Computed values

compound	symmetry	functional	density [g/cm^3]	energy above the lowest-energy combination of other phases [meV/atom]	cohesive energy [eV atom⁻¹]
PbBiSe2F	Pnma	r2SCAN+rVV10	7.51	64	3.46